Simulation summary

## tetragonal V5RuSi2 [P-4m2, tetragonal], neutral vanadium vacancy (site 2 of 2), 32 atoms per supercell
PBEsol results
density of states within about 0.4 eV of the Fermi level: 0.714 states/eV per atom